The reaction LaCp3 → La(C5H5)2* + C5H5* (LaCp3 = tris(cyclopentadienyl)lanthanum) on clean TiN (100) facet (slab cell with a surface area of 1.16 nm²) was studied in r²SCAN+rVV10 (remark: this method missed its lab check on barriers; crowded by its periodic images; the path was followed in a higher electronic state), where its activation barrier (from the adsorbed state) equals 0.54 eV and its transition-state energy (relative to the separated reactants) equals -0.77 eV.
The reaction Ge-H* + RuCp2 → Ge-Ru(C5H5)* + CpH (RuCp2 = bis(cyclopentadienyl)ruthenium) on H-terminated Si$_{0.5}$Ge$_{0.5}$(100)-(2×1) (one H per dimer atom) (surface cell area 1.22 nm², p = 10 Pa) was studied in transition-state theory on optB88-vdW//r²SCAN+rVV10 (remark: r2SCAN+rVV10 missed its lab check on sticking probabilities; one random arrangement of the alloy; with estimated vibrations), where its log10 of the rate constant of the reaction from the adsorbed state in s⁻¹ (250 °C) equals -2.2.
Within r²SCAN+rVV10, the reaction O-H* + Mo(PhEt)2 → O-Mo(PhEt)(PhEt·H)* (Mo(PhEt)2 = bis(ethylbenzene)molybdenum) on β-Si3N4(0001) with 6.0 OH and 6.0 NH per nm² (1.50 nm² cell) (remark: not checked against measurements; the slab has a lower form) is found to have a reaction energy (from the separated reactants to the adsorbed products) of -0.37 eV.
The reaction O-H* + AlMe2(OiPr) → O-AlMe2* + iPrOH (AlMe2(OiPr) = isopropoxodimethylaluminium) at a full inhibitor layer of (dimethylamino)trimethylsilane (bound by SiMe3(NMe2) + H* → SiC3H9* + C2H7N; 2.7 per nm²) on amorphous Al$_2$O$_3$ with 7.2×10¹⁴ OH/cm² (slab cell with a surface area of 1.11 nm²) was studied in rev-vdW-DF2//r²SCAN+rVV10 (remark: not checked against measurements; one patch of a glass that a learned potential made; the slab has a lower form; the top may be a constrained point on the way into the layer), where its transition-state energy (relative to the separated reactants) equals 0.00 eV and its activation barrier (from the adsorbed state) equals 1.03 eV.
The reaction MoO2Cl2 → MoO2Cl* + Cl* at a full inhibitor layer of (dimethylamino)trimethylsilane (bound by SiMe3(NMe2) + F* → C2H6N* + SiC3H9F; 2.5 per nm²) on a-HfO$_2$ (F coverage: 6.7 nm⁻²) (surface cell area 1.19 nm², p = 10 Pa) was studied in transition-state theory on ωB97M-V//r²SCAN+rVV10 (remark: not checked against measurements; from a constrained structure, not a true saddle; one patch of a glass that a learned potential made; the product can fall back, so it assumes a further step that takes 1 s; the slab has a lower form; with estimated vibrations), where its log10 of the net rate per site in s⁻¹, ignoring competing reactions (250 °C) equals -1.4, its log10 of the net rate per site in s⁻¹, ignoring competing reactions (400 °C) equals -4.0 and its log10 of the net rate per site in s⁻¹, ignoring competing reactions (550 °C) equals -5.6.
Within HSE06-D3(BJ)//r²SCAN+rVV10, the reaction O-[C3H9Si]* + GaMe3 → O-GaMe2* + [C3H9Si]Me (GaMe3 = trimethylgallium) at a full inhibitor layer of (dimethylamino)trimethylsilane (bound by SiMe3(NMe2) + H* → SiC3H9* + C2H7N; 2.8 per nm²) on amorphous SiO2 with 4.1 OH per nm² (1.45 nm² cell) (remark: not checked against measurements; one patch of a glass that a learned potential made; the slab has a lower form) is found to have a transition-state energy (relative to the separated reactants) of 1.74 eV, an activation barrier (from the adsorbed state) of 2.27 eV, a reaction energy (from the separated reactants to the adsorbed products) of -0.10 eV and a reaction energy (from the separated reactants to the separated products) of 0.36 eV.
Within optB88-vdW//r²SCAN+rVV10, the reaction O-H* + Ru(EtCp)2 → O-Ru(EtCp)* + EtCpH (Ru(EtCp)2 = bis(ethylcyclopentadienyl)ruthenium) at a full inhibitor layer of aniline (bound by aniline + OH* → C6H6N* + H2O; 2.7 per nm²), less one molecule per cell, on model native oxide of Mo: a-MoO$_3$, 4.1 OH nm⁻² (slab cell with a surface area of 1.46 nm²) (remark: not checked against measurements; one patch of a glass that a learned potential made) is found to have a reaction energy (from the separated reactants to the separated products) of 0.95 eV.
Within transition-state theory on optB88-vdW//r²SCAN+rVV10, the reaction O-H* + Ru(EtCp)2 → O-Ru(EtCp)* + EtCpH (Ru(EtCp)2 = bis(ethylcyclopentadienyl)ruthenium) at a full inhibitor layer of aniline (bound by aniline + OH* → C6H6N* + H2O; 4.9 per nm²) on hydroxylated wurtzite ZnO(0001), with 5.6 bridging OH per nm² (1.44 nm² cell, gas at 10 Pa) (remark: not checked against measurements; from a constrained structure, not a true saddle; the polar slab has an unscreened field; with estimated vibrations) is found to have a log10 of the rate constant of the reaction from the adsorbed state in s⁻¹ (250 °C) of -79.9.